Calculated properties

When Mg2 Si1 in Fm-3m, No. 225 (under uniaxial strain of -1.5% in the [110] direction) is calculated with r2SCAN, the strain energy per atom is 1.821 meV/atom and the σ (uniaxial, tension positive) is -1.854 GPa.

We ran SCAN on HfSiC2 in R3m (+2.4% biaxial strain in the (0001) plane, other dimensions held) and found that its strain energy per atom is 17.69 meV/atom and its mean in-plane normal stress in the tension-positive convention is 8.678 GPa.

When rock salt LiCl ((110)-plane biaxial strain: +3%) is calculated with LDA, the strain energy per atom is 7.363 meV/atom and the mean in-plane normal stress in the tension-positive convention is 2.448 GPa.

We ran revTPSS on cassiterite (SnO2) ((001)-plane biaxial strain: -2%) and found that its strain energy per atom is 10.79 meV/atom and its mean in-plane normal stress in the tension-positive convention is -6.073 GPa.

When layered LiRhO2 ((0001)-plane biaxial strain: -2%) is calculated with PET-OMAD-S (machine-learned potential), the strain energy per atom is 6.832 meV/atom and the mean in-plane normal stress in the tension-positive convention is -5.928 GPa.

We ran PBE on vacancy-ordered double perovskite Cs2TiCl6 ((001)-plane biaxial strain: +1.6%) and found that its strain energy per atom is 0.700 meV/atom and its mean in-plane normal stress in the tension-positive convention is 0.203 GPa.

When rock salt PbSe ((001)-plane biaxial strain: -0.8%) is calculated with TPSS, the strain energy per atom is 1.703 meV/atom and the mean in-plane normal stress in the tension-positive convention is -1.191 GPa.

We ran r2SCAN on wurtzite AlN in P63mc, No. 186 (under uniaxial strain of +2.4% in the [1-100] direction, other dimensions fixed) and found that its strain energy per atom is 7.251 meV/atom and its σ (uniaxial, tension positive) is 9.539 GPa.

We ran r2SCAN on cristobalite-type BAsO4 in I-4, No. 82 ((001)-plane biaxial strain: +0.5%) and found that its strain energy per atom is -0.007 meV/atom and its mean in-plane normal stress in the tension-positive convention is 0.367 GPa.

We ran r2SCAN on MgZnO2 in P4/mmm (+1.5% shear strain between [001] and [100]) and found that its strain energy per atom is 0.814 meV/atom and its τ_shear is 1.841 GPa.

When B3N2As in I-4m2 (+1.6% biaxial strain in the (001) plane, other dimensions held) is calculated with PET-MAD-S 1.6 (machine-learned potential), the strain energy per atom is 6.322 meV/atom and the mean in-plane normal stress in the tension-positive convention is 7.686 GPa.

When SiC in P3m1 (+1.5% biaxial strain in the (0001) plane) is calculated with PBE, the strain energy per atom is 7.763 meV/atom and the mean in-plane normal stress in the tension-positive convention is 7.563 GPa.

We ran GFN1-xTB (tight binding) on Al1 As1 In1 P1 in P3m1, No. 156 (+1.5% biaxial (0001) strain at constant perpendicular cell length) and found that its strain energy per atom is 4.798 meV/atom and its mean in-plane normal stress in the tension-positive convention is 2.122 GPa.

We ran PET-OMat-S (machine-learned potential) on SiSn in P-6m2 (+1.5% biaxial strain in the (0001) plane) and found that its strain energy per atom is 4.930 meV/atom and its mean in-plane normal stress in the tension-positive convention is 1.852 GPa.

When GaBAs2 in P-4m2 (-2.4% uniaxial strain along [110]) is calculated with PET-MAD-S 1.6 (machine-learned potential), the strain energy per atom is 4.200 meV/atom and the σ (uniaxial, tension positive) is -2.993 GPa.

When rock salt CaTe in Fm-3m, No. 225 ((111)-plane biaxial strain: -1%) is calculated with PET-OMAD-S (machine-learned potential), the strain energy per atom is 1.435 meV/atom and the mean in-plane normal stress in the tension-positive convention is -0.725 GPa.

We ran PET-MAD-S 1.6 (machine-learned potential) on Pt2Ga3 in P-3m1 (+0.75% biaxial strain in the (0001) plane) and found that its strain energy per atom is 0.976 meV/atom and its mean in-plane normal stress in the tension-positive convention is 1.243 GPa.

When zinc-blende ZnSe in F-43m (+1% biaxial strain in the (111) plane) is calculated with Stillinger-Weber (force field), the strain energy per atom is 1.604 meV/atom and the mean in-plane normal stress in the tension-positive convention is 1.143 GPa.

We ran r2SCAN on hcp Zn in P63/mmc (-1.2% biaxial strain in the (0001) plane) (remark: doubtful) and found that its strain energy per atom is 3.513 meV/atom.

When Ga1 H1 Si1 Sr1 in P3m1, No. 156 ((0001)-plane biaxial strain: +1.2%) is calculated with PET-OMat-S (machine-learned potential), the strain energy per atom is 2.556 meV/atom and the mean in-plane normal stress in the tension-positive convention is 1.751 GPa.

We ran Stillinger-Weber (force field) on ordered ZnS0.5Te0.5 in P3m1, No. 156 ((0001)-plane biaxial strain: +3%) and found that its strain energy per atom is 23.82 meV/atom and its mean in-plane normal stress in the tension-positive convention is 4.795 GPa.

When delafossite CuAlO2 in R-3m, No. 166 (under uniaxial strain of -0.75% in the [11-20] direction) is calculated with PET-OMAD-S (machine-learned potential), the strain energy per atom is 0.466 meV/atom and the σ (uniaxial, tension positive) is -2.021 GPa.

We ran PBEsol on Cd1 Ti1 in P4/nmm, No. 129 ((001)-plane biaxial strain: +3%) (remark: doubtful) and found that its strain energy per atom is 13.56 meV/atom.

When ordered Ga0.5Al0.5Sb in P-4m2, No. 115 ((001)-plane biaxial strain: +1.5%) is calculated with LDA, the strain energy per atom is 3.474 meV/atom and the mean in-plane normal stress in the tension-positive convention is 1.294 GPa.

When fcc La ((001)-plane biaxial strain: -1%) is calculated with CHGNet 0.3.0 (machine-learned potential), the strain energy per atom is -0.200 meV/atom and the mean in-plane normal stress in the tension-positive convention is 0.046 GPa.

We ran GFN1-xTB (tight binding) on Cu in Fm-3m (-0.75% biaxial strain in the (001) plane) and found that its strain energy per atom is 0.202 meV/atom and its mean in-plane normal stress in the tension-positive convention is -0.344 GPa.

We ran rigid-ion Morse (force field) on MgO in Fm-3m (-2.4% biaxial strain in the (001) plane) and found that its strain energy per atom is 12.45 meV/atom and its mean in-plane normal stress in the tension-positive convention is -9.263 GPa.

When zinc blende GaAs in F-43m, No. 216 (+4.5% biaxial (001) strain at constant perpendicular cell length) is calculated with GFN1-xTB (tight binding), the strain energy per atom is 33.59 meV/atom and the mean in-plane normal stress in the tension-positive convention is 4.520 GPa.

We ran optB86b-vdW on cubic antiperovskite Na3OCl ((001)-plane biaxial strain: +1.5%) and found that its strain energy per atom is 1.933 meV/atom and its mean in-plane normal stress in the tension-positive convention is 1.203 GPa.

When rock-salt SrO in Fm-3m (-3% biaxial strain in the (001) plane) is calculated with PBEsol, the strain energy per atom is 22.60 meV/atom and the mean in-plane normal stress in the tension-positive convention is -7.679 GPa.

We ran LDA on ordered Sc0.5Al0.5N in P3m1, No. 156 (+2.4% biaxial (0001) strain at constant perpendicular cell length) and found that its strain energy per atom is 16.78 meV/atom and its mean in-plane normal stress in the tension-positive convention is 9.245 GPa.

When delta-TiN ((110)-plane biaxial strain: +0.5%) is calculated with SevenNet-0 (machine-learned potential), the strain energy per atom is 0.753 meV/atom and the mean in-plane normal stress in the tension-positive convention is 2.499 GPa.